DFT results

Compound	Space group	System	Theory	Remark	Result
AuCu3Sn4	P2/m	+3% uniaxial strain along [100]	vdW-DF-cx	-	energy relative to the unstrained cell 6.093 meV/atom; uniaxial stress, positive in tension 3.218 GPa
Re3Mn3Pt2	P-6m2	-	revPBE	doubtful	density of states within about 0.2 eV of the Fermi level 0.413 states/eV per atom